First-principles data

compound  case  functional  remark  Hf 4f7/2 core-level binding energy (CLBE, from the surface's pre-adsorption vacuum level, aligned to one measured peak) [eV]
monoclinic HfO2(001) after amination, with bridge-bonded NH2 at 3.8 nm⁻² and bridge-bonded OH at 3.8 nm⁻²  surface Hf atom (bonded to 6 O, and to O of the adsorbate; 1.6 Å below the adsorbate-free surface's top heavy atom) beside reacted CO2 (turned into CH2NO2 (with NH2 from the slab, on Hf)), coverage 0.95 × 10¹⁴ cm⁻²  PBEsol ΔSCF on r²SCAN+rVV10 geometries  its lab check passed, but had no case like this; the surface is metastable, as it has a lower form; its calibration, in a metal, may not carry over; other products may be lower; less sure for a transition metal in a compound  20.69